At the PBEsol level, PrInSe2 (space group Amm2) shows a volume per atom of 24 Å³/atom.
According to PBEsol, InB4P4Sb (space group I-4) has a n∞ (orientational average) of 3.486.